DFT results

crystal; symmetry; case; theory; result
Cu2Au4Sr3; C2/m; Zn_Cu center, sublattice concentration 1/6; DFT-r2SCAN; "lattice parameter a 11.38 Å; lattice parameter b 4.541 Å; length of lattice vector c 8.924 Å; average distance from the dopant site to its 3 nearest neighbors 2.553 Å; relative change in volume per atom 0.439 %"
alpha-TeVO4; P21/c; -; r2SCANh; "computed widest band gap in the vicinity of the Fermi level 2.211 eV; computed E_LUMO − E_HOMO 2.211 eV; largest atomic spin magnetic moment 0.816 μB"
(10-10) alpha-AlAgO2 surface; -; 5.8 Å thick layer; r2SCAN+rVV10; work function 5.77 eV
(010) Hg2Cd2MgTe5 surface; Imm2; 9.2 Å thick layer; DFT-r2SCAN; electron affinity χ 3.99 eV